First-principles data

At the hybrid DFT (HSE06) level, hexagonal Hf3N (space group No. 182) (remark: doubtful: it includes the strain energy of another functional's geometry) shows an enthalpy of formation of -1.07 eV atom⁻¹.

At the DFT-PBEsol level, the (001) surface of cubic IrAsTe (space group No. 198) (15.4 Å film) shows a CBM depth below vacuum of 4.63 eV.

According to DFT-PBEsol, the (11-20) surface of trigonal Ac2S2Te (space group No. 164) (9.7 Å film) has an ionization energy of 4.39 eV.

At the PET-OMAD-S (machine-learned potential) level, monoclinic W4Mo3 (space group No. 12) shows a compression modulus of 281 GPa.

According to MACE-MPA-0 (machine-learned potential), a neutral Pd vacancy in V6CoPd (space group Pm-3) (32-atom cell, from the pure elements) has a formation enthalpy of 2.77 eV.

According to rVV10, a free-standing 2D crystal of rhombohedral HfZrVS6 (space group No. 146) (2 layers) has a density of states within about 0.2 eV of the Fermi energy of 0.548 states/eV per atom, a spin polarisation of the electronic states near the Fermi level of 99.87 % and a largest single-site spin moment (m_max) of 1.037 μ_B.

At the DFT-PBEsol level, the (100) surface of Cr5Mn (space group C2/m) (12.6 Å film) (remark: doubtful) shows a magnetization M of 0.45 μ_B/atom.

At the hybrid DFT (HSE06) level, Ti5NiGa4 (space group P4/mmm) shows a density of states within about 0.2 eV of the Fermi energy of 0.564 states/eV per atom.

At the DFT (r2SCAN) level, monoclinic Sr2AgGe2 (space group No. 12) shows a volume per atom of 26.8 Å^3/atom.

According to hybrid DFT (HSE06), the (11-20) surface of rhombohedral Ge2STe (space group No. 160) (4.0 Å film) has a computed minimum vertical band gap of 1.533 eV.

According to HSEsol, the neutral Al self-interstitial (Al_i) in tetragonal Ba2AlNbO6 (space group No. 123) (30-atom cell) (remark: doubtful: the moment doesn't fit the electron count, so bands are partly filled on this k-mesh) has a computed largest energy gap near the Fermi level of 2.061 eV, a computed energy gap between occupied and unoccupied states of 0.000 eV, a total spin moment per cell of 2.5 μ_B and a largest single-site spin moment (m_max) of 0.482 μ_B.

At the DFT (r2SCAN) level, Fe replacing Cu (Fe_Cu) in tetragonal PdCu2In (space group No. 123) (1 in 16) shows a substitution energy of 0.61 eV.

At the DFT-PBEsol level, tetragonal Ti2Pd2In (space group No. 127) shows a compression modulus of 148 GPa.

At the DFT (r2SCAN) level, tetragonal FeRhNi2 (space group No. 123) shows an enthalpy of formation of -0.14 eV atom⁻¹.

According to DFT (LDA), orthorhombic Cd2ZnS2Te (space group No. 44) has a computed minimum vertical band gap of 0.336 eV.

According to DFT-PBEsol, a neutral missing Sb atom (v_Sb) (4-fold site) in tetragonal Ca2Rh4InSb3 (space group No. 115) (30-atom cell) has a density of states within about 0.4 eV of the Fermi energy of 0.583 states/eV per atom.

According to DFT-PBEsol, the (11-20) surface of rhombohedral Rh3Co4 (space group No. 160) (3.9 Å film) has a surface energy per unit area of 2.70 J/m^2.

According to DFT (r2SCAN), Si replacing Al (Si_Al) in orthorhombic In3AlAsSb3 (space group No. 38) (1 in 4) has a computed energy gap between occupied and unoccupied states of 0.000 eV.

At the r²SCAN+SOC level, tetragonal Pt2PdCu3 (space group No. 123) shows a density of states within about 0.2 eV of the Fermi energy of 0.827 states/eV per atom.

According to PET-OMat-S+D3(BJ) (machine-learned potential), triclinic Sn3Se2S4 (space group No. 2) has a Hill-averaged shear modulus G_H of 20.67 GPa, an E_VRH of 52.36 GPa and a VRH Poisson's ratio of 0.267.

At the HSEsol level, cubic Nb6WAl (space group No. 200) shows a density of states within about 0.4 eV of the Fermi energy of 0.642 states/eV per atom.

According to DFT-PBEsol, orthorhombic Ti3Co2Si3 (space group No. 63) has a volume per atom of 13.3 Å^3/atom.

According to DFT-PBEsol, the (100) surface of tetragonal Sm2Fe2O3Se2 (space group No. 139) (3.9 Å film) has a surface energy per unit area of 0.73 J/m^2.

According to mBJ, Rh replacing Be (Rh_Be) in tetragonal BeO (space group No. 136) (1 in 16) has a total spin moment per cell of 3 μ_B and a largest single-site spin moment (m_max) of 2.278 μ_B.